DFT results

aqueous-phase scission of the scandium–nitrogen bond in Sc(OH)F(H$_{2}$O)-NHSc(OH)$_{2}$(H$_{2}$O) (a molecular model for ScN) by HCl, 3 further explicit waters, etchant at 1 mol/L, its parts already together, a path on which the metal first binds the new group; ωB97M-V/C-PCM//B3LYP-D4 (remark: this method missed its lab check; includes the metal's uptake of water; the metal may hold too few waters; forms with a further bridge, which can be much lower, were left out); ΔG$_{RC}$ relative to isolated reactants (T = 25 °C) -157.9 kJ mol⁻¹; Gibbs free energy change at 25 °C from the separated reactants to transition state 1 (Sc-Cl bond-forming step) -123.7 kJ mol⁻¹; G(intermediate) − G(separated reactants) at 25 °C (bond intact, new non-aqua ligand on the metal) -173.1 kJ mol⁻¹; ΔG(separated reactants → TS2) for Sc–N bond cleavage with transfer of hydrogen at 25 °C -118.5 kJ mol⁻¹; ΔG(separated reactants → product complex) at 25 °C -228.1 kJ mol⁻¹
the aqueous cleavage of the Al-O bond of [AlF2(H2O)3-OH2]⁺ by water, 3 further explicit waters, in pure water, water exchange; PBE0-D3(BJ)/SMD//B3LYP-D4 (remark: this method missed its lab check); ΔG$_{RC}$ relative to isolated reactants (T = 25 °C) -17.1 kJ mol⁻¹
Si(OSiH$_{3}$)(OH)$_{2}$-CH$_{3}$ Si-C bond oxidation by H$_{2}$O$_{2}$/F⁻(aq), cluster model of low-k organosilicate glass, 3 further explicit waters, etchant at 1 mol/L, its parts already together, multistep oxidation; PBE0-D3(BJ)/SMD//B3LYP-D4 (remark: this method missed its lab check); ΔG$_{RC}$ relative to isolated reactants (T = 25 °C) 3.0 kJ mol⁻¹; ΔG‡(TS1) vs. separated reactants (Si–O formation + H transfer, 25 °C) 77.8 kJ mol⁻¹; free energy of the adduct intermediate relative to the isolated reactants at 25 °C 67.1 kJ mol⁻¹; Gibbs energy of the second transition state relative to the separated reactants (C-O forms, Si-C breaks, O-O breaks and 2 H transfers, 25 °C) 142.2 kJ/mol; ΔG(separated reactants → product complex) at 25 °C -329.0 kJ mol⁻¹
the aqueous cleavage of the Ge-Ge bond of Ge(GeH3)(OH)2-GeH3 (a cluster model of germanium) by water, 6 further explicit waters, in pure water, direct path with no adduct; ωB97M-V/C-PCM//B3LYP-D4 (remark: this method missed its lab check); ΔG$_{RC}$ relative to isolated reactants (T = 25 °C) 6.1 kJ mol⁻¹; Gibbs free energy of TS1 (Ge–O formation, Ge–Ge cleavage and H transfer) relative to the separated reactants at 25 °C 130.8 kJ mol⁻¹; intermediate free energy referenced to the free reactants (bond broken, entering group bonded to the centre, 25 °C) 132.1 kJ mol⁻¹; ΔG(separated reactants → product complex) at 25 °C 5.1 kJ mol⁻¹
aqueous H$_{2}$O$_{2}$ etching of the Hf-O bond in a Hf(OH)$_{3}$-OY(OH)$_{2}$(H$_{2}$O) cluster modelling doped or mixed HfO$_{2}$ (O-O bond of H$_{2}$O$_{2}$ not broken), 3 further explicit waters, etchant at 1 mol/L, a path on which the metal first binds the new group; ωB97M-V/SMD//B3LYP-D4 (remark: this method missed its lab check; includes the metal's uptake of water; the metal may hold too few waters; forms with a further bridge, which can be much lower, were left out); ΔG$_{RC}$ relative to isolated reactants (T = 25 °C) -106.3 kJ mol⁻¹; ΔG‡(TS1) vs. separated reactants (Hf–O formation + H transfer, 25 °C) -91.2 kJ mol⁻¹; relative Gibbs energy of intermediate 1 (bond intact, new group other than H2O on the metal center, 25 °C, separated reactants = 0) -131.1 kJ mol⁻¹; Gibbs free energy change from the isolated reactants to the second transition state (involving 2 H transfers) at 25 °C -113.0 kJ mol⁻¹; Gibbs free energy of the second intermediate (bond intact, new non-water ligand on the metal) relative to the separated reactants at 25 °C -137.8 kJ mol⁻¹; relative Gibbs energy of TS3 (Hf-O scission, 25 °C, separated reactants = 0) -76.5 kJ mol⁻¹
OH⁻-induced splitting of In(OH)$_{2}$(H$_{2}$O)-AsH$_{2}$ (InAs model cluster) at its In–As bond under aqueous conditions, 4 further explicit waters, etchant at 1 mol/L, hydrolysis; ωB97M-V/SMD//B3LYP-D4 (remark: this method missed its lab check; includes the metal's uptake of water; the metal may hold too few waters); ΔG$_{RC}$ relative to isolated reactants (T = 25 °C) -41.0 kJ mol⁻¹; G(TS1) − G(separated reactants) for In–As scission at 25 °C 62.1 kJ mol⁻¹; intermediate Gibbs energy measured from the separated reactants, with the bond broken and no new group other than water on the metal, 25 °C 50.1 kJ mol⁻¹; G$_{rel}$ of the 2nd TS (H transfer, 25 °C, reference: reactants at infinite separation) 68.1 kJ mol⁻¹; ΔG(separated reactants → product complex) at 25 °C 3.1 kJ mol⁻¹
SiH$_{3}$-SiH$_{3}$ as a silicon cluster model, Si-Si bond oxidized by HO$_{2}$⁻(aq), 2 further explicit waters, etchant at 1 mol/L, multistep oxidation; ωB97M-V/SMD//B3LYP-D4 (remark: this method missed its lab check); ΔG$_{RC}$ relative to isolated reactants (T = 25 °C) 28.8 kJ mol⁻¹; Gibbs free energy change at 25 °C from the separated reactants to transition state 1 (Si-O bond-forming step) 29.7 kJ mol⁻¹; G(intermediate) − G(separated reactants) with the bond still intact at 25 °C 27.1 kJ mol⁻¹; ΔG(TS2) vs. separated reactants (Si–O forming, Si–Si and O–O breaking, 25 °C) 57.2 kJ mol⁻¹; ΔG(separated reactants → product complex) at 25 °C -496.4 kJ mol⁻¹
acid hydrolysis of the B-O bond in B(OH)$_{2}$-OSi(OH)$_{3}$ (a borosilicate glass cluster model) with H$_{3}$O⁺ in aqueous solution, 6 further explicit waters, etchant at 1 mol/L, associative path; r2SCAN-D4/SMD//B3LYP-D4 (remark: this method missed its lab check; probably too high, as the hydronium must stay beside the bond); ΔG$_{RC}$ relative to isolated reactants (T = 25 °C) 5.7 kJ mol⁻¹; Gibbs free energy change at 25 °C from the separated reactants to transition state 1 (B-O bond-forming step) 44.9 kJ mol⁻¹; relative Gibbs energy of intermediate 1 (adduct, 25 °C, separated reactants = 0) 30.5 kJ mol⁻¹; ΔG(IM2) relative to isolated reactants (adduct, T = 25 °C) 45.4 kJ mol⁻¹; ΔG(separated reactants → product complex) at 25 °C 16.8 kJ mol⁻¹
the aqueous cleavage of the Si-O bond of Si(OH)2F-OSi(OH)3 (a cluster model of SiO2) by H3PO4, 2 further explicit waters, etchant at 1 mol/L, associative path; ωB97M-V/SMD//B3LYP-D4 (remark: this method missed its lab check); ΔG$_{RC}$ relative to isolated reactants (T = 25 °C) -1.4 kJ mol⁻¹; Gibbs free energy change at 25 °C from the separated reactants to transition state 1 (Si-O bond-forming step) 28.4 kJ mol⁻¹; free energy of the adduct intermediate relative to the isolated reactants at 25 °C 26.2 kJ mol⁻¹; ΔG(separated reactants → TS2) for Si–O bond cleavage with transfer of hydrogen at 25 °C 48.8 kJ mol⁻¹; ΔG(separated reactants → product complex) at 25 °C 20.3 kJ mol⁻¹
the aqueous oxidation of the Ge-Si bond of Ge(SiH3)3-SiH3 (a cluster model of SiGe) by H2O2 with HF, 3 further explicit waters, etchant at 1 mol/L, its parts already together, multistep oxidation; r2SCAN-D4/SMD//B3LYP-D4 (remark: this method missed its lab check); ΔG$_{RC}$ relative to isolated reactants (T = 25 °C) 27.9 kJ mol⁻¹; G(intermediate) − G(separated reactants) with the bond still intact at 25 °C 92.9 kJ mol⁻¹; Gibbs energy of the second transition state relative to the separated reactants (Ge-O forms, Ge-Si breaks, O-O breaks and 2 H transfers, 25 °C) 79.8 kJ/mol; ΔG(separated reactants → product complex) at 25 °C -378.5 kJ mol⁻¹
aqueous oxidation of the Si-As bond of SiH2(OH)-AsH2 (a cluster model of arsenic-doped silicon) by H2O2 with HCl, 3 further explicit waters, etchant at 1 mol/L, its parts already together, multistep oxidation; r2SCAN-D4/SMD//B3LYP-D4 (remark: this method missed its lab check); ΔG$_{RC}$ relative to isolated reactants (T = 25 °C) 15.7 kJ mol⁻¹; relative Gibbs energy of intermediate 1 (adduct, 25 °C, separated reactants = 0) 43.7 kJ mol⁻¹; G$_{rel}$ of the 2nd TS (H transfer, 25 °C, reference: reactants at infinite separation) 39.4 kJ mol⁻¹; ΔG(IM2) relative to isolated reactants (adduct, T = 25 °C) 44.6 kJ mol⁻¹; Gibbs free energy of TS3 relative to separated reactants, As-O formation with Si-As and O-O cleavage and H transfer, at 25 °C 52.6 kJ mol⁻¹; ΔG(separated reactants → product complex) at 25 °C -370.8 kJ mol⁻¹
cleavage of the Si–Cl bond in the Si(SiH$_{3}$)$_{3}$–Cl cluster model of halogen-etched silicon by HF$_{2}$⁻ in aqueous solution, 1 further explicit water, etchant at 1 mol/L, associative path; r2SCAN-D4/SMD//B3LYP-D4 (remark: this method missed its lab check; with so few waters the separated reactants lie too high, so the etchant seems too reactive); ΔG$_{RC}$ relative to isolated reactants (T = 25 °C) 17.0 kJ mol⁻¹; Gibbs free energy change at 25 °C from the separated reactants to transition state 1 (Si-F bond-forming step) 20.7 kJ mol⁻¹; free energy of the adduct intermediate relative to the isolated reactants at 25 °C -6.5 kJ mol⁻¹; ΔG(separated reactants → product complex) at 25 °C -16.5 kJ mol⁻¹
the aqueous cleavage of the Si-N bond of Si(NH2)2(OH)-NHSiH3 (a cluster model of silicon nitride) by H3PO4, 4 further explicit waters, etchant at 1 mol/L, associative path; r2SCAN-D4/SMD//B3LYP-D4 (remark: this method missed its lab check); ΔG$_{RC}$ relative to isolated reactants (T = 25 °C) -10.8 kJ mol⁻¹; relative Gibbs energy of intermediate 1 (adduct, 25 °C, separated reactants = 0) -43.8 kJ mol⁻¹; Gibbs free energy change from the isolated reactants to the second transition state (involving 3 H transfers) at 25 °C -38.7 kJ mol⁻¹; ΔG(IM2) relative to isolated reactants (adduct, T = 25 °C) -67.1 kJ mol⁻¹; Gibbs energy ΔG of transition state 3 (silicon–oxygen bond formation) at 25 °C with respect to the reactants at infinite separation -35.3 kJ mol⁻¹; relative Gibbs energy of intermediate 3 (adduct, 25 °C, separated reactants = 0) -37.0 kJ mol⁻¹
aqueous-phase scission of the zirconium–oxygen bond in Zr(OH)$_{3}$-OZr(OH)$_{3}$ (a molecular model for ZrO$_{2}$) by HF, 2 further explicit waters, etchant at 1 mol/L, a path on which the metal first binds the new group; ωB97M-V/C-PCM//B3LYP-D4 (remark: this method missed its lab check; includes the metal's uptake of water; the metal may hold too few waters; forms with a further bridge, which can be much lower, were left out); ΔG$_{RC}$ relative to isolated reactants (T = 25 °C) -62.9 kJ mol⁻¹; Gibbs free energy change at 25 °C from the separated reactants to transition state 1 (Zr-F bond-forming step) -47.7 kJ mol⁻¹; relative Gibbs energy of intermediate 1 (bond intact, new group other than H2O on the metal center, 25 °C, separated reactants = 0) -132.5 kJ mol⁻¹; G$_{rel}$ of the 2nd TS (H transfer, 25 °C, reference: reactants at infinite separation) -75.8 kJ mol⁻¹; Gibbs free energy of the second intermediate (bond intact, new non-water ligand on the metal) relative to the separated reactants at 25 °C -142.5 kJ mol⁻¹; relative Gibbs energy of TS3 (Zr-O scission, 25 °C, separated reactants = 0) -68.8 kJ mol⁻¹
F⁻ attack on a Zr(OH)$_{3}$-OZr(OH)$_{3}$ cluster representing ZrO$_{2}$ with Zr–O bond rupture in aqueous medium, 2 further explicit waters, etchant at 1 mol/L, a path on which the metal first binds the new group; ωB97M-V/SMD//B3LYP-D4 (remark: this method missed its lab check; includes the metal's uptake of water; the metal may hold too few waters; forms with a further bridge, which can be much lower, were left out); ΔG$_{RC}$ relative to isolated reactants (T = 25 °C) -39.8 kJ mol⁻¹; Gibbs free energy change at 25 °C from the separated reactants to transition state 1 (Zr-F bond-forming step) -23.7 kJ mol⁻¹; relative Gibbs energy of intermediate 1 (bond intact, new group other than H2O on the metal center, 25 °C, separated reactants = 0) -87.0 kJ mol⁻¹; G$_{rel}$ of the 2nd TS (H transfer, 25 °C, reference: reactants at infinite separation) -38.9 kJ mol⁻¹; Gibbs free energy of the second intermediate (bond intact, new non-water ligand on the metal) relative to the separated reactants at 25 °C -89.1 kJ mol⁻¹; relative Gibbs energy of TS3 (Zr-O scission, 25 °C, separated reactants = 0) -35.5 kJ mol⁻¹
the aqueous cleavage of the Si-N bond of Si(OH)F2-NHSiH3 (a cluster model of silicon nitride) by HF with HCl, 3 further explicit waters, etchant at 1 mol/L, its parts already together, associative path; ωB97M-V/SMD//B3LYP-D4 (remark: this method missed its lab check); ΔG$_{RC}$ relative to isolated reactants (T = 25 °C) 20.1 kJ mol⁻¹; ΔG‡(TS1) vs. separated reactants (Si–F formation + H transfer, 25 °C) 39.6 kJ mol⁻¹; free energy of the adduct intermediate relative to the isolated reactants at 25 °C -24.6 kJ mol⁻¹; ΔG(separated reactants → product complex) at 25 °C -53.6 kJ mol⁻¹
aqueous Si(SiH$_{3}$)$_{3}$–Cl + H$_{3}$O⁺ acid hydrolysis reaction (Si–Cl cleavage, cluster model of Si following a halogen etch), 6 further explicit waters, etchant at 1 mol/L, direct path with no adduct; PBE0-D3(BJ)/SMD//B3LYP-D4 (remark: this method missed its lab check; probably too high, as the hydronium must stay beside the bond); ΔG$_{RC}$ relative to isolated reactants (T = 25 °C) 34.2 kJ mol⁻¹; transition-state free energy relative to infinitely separated reactants at 25 °C (Si–O bond forms as Si–Cl bond breaks, with H transfer) 49.5 kJ mol⁻¹; ΔG(separated reactants → product complex) at 25 °C 23.0 kJ mol⁻¹
aqueous cleavage of the Si-H bond of SiH3-H by F⁻ with NH4⁺, 3 further explicit waters, etchant at 1 mol/L, its parts already together, associative path; PBE0-D3(BJ)/SMD//B3LYP-D4 (remark: this method missed its lab check); ΔG$_{RC}$ relative to isolated reactants (T = 25 °C) 24.2 kJ mol⁻¹; Gibbs free energy change at 25 °C from the separated reactants to transition state 1 (Si-F bond-forming step) 61.9 kJ mol⁻¹; free energy of the adduct intermediate relative to the isolated reactants at 25 °C 50.8 kJ mol⁻¹; Gibbs energy change from the separated reactants to transition state 2 (Si–H bond scission accompanied by hydrogen transfer) at 25 °C 80.8 kJ mol⁻¹; ΔG(separated reactants → product complex) at 25 °C -17.8 kJ mol⁻¹
HF$_{2}$⁻-induced splitting of SiH$_{2}$(GeH$_{3}$)-GeH$_{3}$ (SiGe model cluster) at its Si–Ge bond under aqueous conditions, no further explicit waters, etchant at 1 mol/L, associative path; r2SCAN-D4/SMD//B3LYP-D4 (remark: this method missed its lab check; with so few waters the separated reactants lie too high, so the etchant seems too reactive); ΔG$_{RC}$ relative to isolated reactants (T = 25 °C) 24.0 kJ mol⁻¹; Gibbs free energy change at 25 °C from the separated reactants to transition state 1 (Si-F bond-forming step) 64.6 kJ mol⁻¹; relative Gibbs energy of intermediate 1 (adduct, 25 °C, separated reactants = 0) 49.3 kJ mol⁻¹; Gibbs free energy of TS2 (Si–Ge bond cleavage) relative to the separated reactants at 25 °C 65.0 kJ mol⁻¹; free energy of intermediate 2, with the bond cleaved and a new group on the centre, relative to the isolated reactants at 25 °C 54.1 kJ mol⁻¹; ΔG‡ for H transfer via TS3 measured from the separated reactants at 25 °C 54.3 kJ mol⁻¹
the aqueous cleavage of the Si-O bond of Si(CH3)2-O in the ring Si(CH3)2O(SiH2O) (a cluster model of a low-k organosilicate) by H3PO4, 3 further explicit waters, etchant at 1 mol/L, associative path; r2SCAN-D4/SMD//B3LYP-D4 (remark: this method missed its lab check); ΔG$_{RC}$ relative to isolated reactants (T = 25 °C) 23.2 kJ mol⁻¹; Gibbs free energy change at 25 °C from the separated reactants to transition state 1 (Si-O bond-forming step) 30.9 kJ mol⁻¹; relative Gibbs energy of intermediate 1 (adduct, 25 °C, separated reactants = 0) 24.7 kJ mol⁻¹; ΔG(IM2) relative to isolated reactants (adduct, T = 25 °C) 46.0 kJ mol⁻¹; relative Gibbs energy of TS3 (Si-O scission, 25 °C, separated reactants = 0) 49.5 kJ mol⁻¹; ΔG(separated reactants → product complex) at 25 °C -92.4 kJ mol⁻¹
aqueous cleavage of the Sn-O bond of Sn(OH)3-OSn(OH)2CH3 (a cluster model of a tin-oxo resist) by HF with H3O⁺, 3 further explicit waters, etchant at 1 mol/L, its parts already together, a path on which the metal first binds the new group; ωB97M-V/C-PCM//B3LYP-D4 (remark: this method missed its lab check; includes the metal's uptake of water; the metal may hold too few waters; forms with a further bridge, which can be much lower, were left out); ΔG$_{RC}$ relative to isolated reactants (T = 25 °C) -101.0 kJ mol⁻¹; ΔG‡(TS1) vs. separated reactants (Sn–F formation + H transfer, 25 °C) -62.1 kJ mol⁻¹; G(intermediate) − G(separated reactants) at 25 °C (bond intact, new non-aqua ligand on the metal) -138.6 kJ mol⁻¹; Gibbs free energy of TS2 (Sn–O bond cleavage) relative to the separated reactants at 25 °C -84.7 kJ mol⁻¹; ΔG(separated reactants → product complex) at 25 °C -119.2 kJ mol⁻¹
rupture of the Si–N bond of Si(NHSiH$_{3}$)$_{2}$(NH$_{2}$)-NHSiH$_{3}$ (a molecular model of silicon nitride) by the HF$_{2}$⁻ anion together with the NH$_{4}$⁺ cation in water, 3 further explicit waters, etchant at 1 mol/L, its parts already together, associative path; ωB97M-V/C-PCM//B3LYP-D4 (remark: this method missed its lab check); ΔG$_{RC}$ relative to isolated reactants (T = 25 °C) 15.4 kJ mol⁻¹; Gibbs free energy change at 25 °C from the separated reactants to transition state 1 (Si-F bond-forming step) 45.3 kJ mol⁻¹; relative Gibbs energy of intermediate 1 (adduct, 25 °C, separated reactants = 0) -28.0 kJ mol⁻¹; G$_{rel}$ of the 2nd TS (H transfer, 25 °C, reference: reactants at infinite separation) 12.1 kJ mol⁻¹; ΔG(IM2) relative to isolated reactants (adduct, T = 25 °C) 10.3 kJ mol⁻¹; ΔG‡ for H transfer via TS3 measured from the separated reactants at 25 °C 17.4 kJ mol⁻¹
cleavage of the Sn–O bond of SnF$_{3}$–OSi(OH)$_{3}$, a molecular model of tin silicate, by HF together with H$_{3}$O⁺ in water, 3 further explicit waters, etchant at 1 mol/L, its parts already together, a path on which the metal first binds the new group; ωB97M-V/SMD//B3LYP-D4 (remark: this method missed its lab check; includes the metal's uptake of water; the metal may hold too few waters; forms with a further bridge, which can be much lower, were left out); ΔG$_{RC}$ relative to isolated reactants (T = 25 °C) -84.5 kJ mol⁻¹; ΔG‡(TS1) vs. separated reactants (Sn–F formation + H transfer, 25 °C) -53.3 kJ mol⁻¹; relative Gibbs energy of intermediate 1 (bond intact, new group other than H2O on the metal center, 25 °C, separated reactants = 0) -102.2 kJ mol⁻¹; Gibbs free energy of the second intermediate (bond intact, new non-water ligand on the metal) relative to the separated reactants at 25 °C -97.5 kJ mol⁻¹; relative Gibbs energy of TS3 (Sn-O scission, 25 °C, separated reactants = 0) -73.5 kJ mol⁻¹; ΔG(separated reactants → product complex) at 25 °C -110.3 kJ mol⁻¹
attack of OH⁻, accompanied by N(CH$_{3}$)$_{4}$⁺, that cleaves the Si–Ge bond of SiH(OH)$_{2}$-GeH$_{3}$ (a molecular model of SiGe) in water, 3 further explicit waters, etchant at 1 mol/L, its parts already together, associative path; LC-ωPBE-D3(BJ)/SMD//B3LYP-D4 (remark: this method missed its lab check); ΔG$_{RC}$ relative to isolated reactants (T = 25 °C) -10.4 kJ mol⁻¹; Gibbs free energy of the first transition state (Si-O bond formation and 2 H transfers) relative to the separated reactants at 25 °C 34.7 kJ mol⁻¹; relative Gibbs energy of intermediate 1 (adduct, 25 °C, separated reactants = 0) 11.7 kJ mol⁻¹; free energy of intermediate 2, with the bond cleaved and a new group on the centre, relative to the isolated reactants at 25 °C -30.8 kJ mol⁻¹; ΔG‡ for H transfer via TS3 measured from the separated reactants at 25 °C -21.6 kJ mol⁻¹; ΔG(separated reactants → product complex) at 25 °C -103.7 kJ mol⁻¹